Within OFR2, YBiV2O8 [I-4m2] is found to have an enthalpy of mixing ΔH_mix from the I41/amd end members YVO4 and BiVO4 of 5.096 meV atom⁻¹.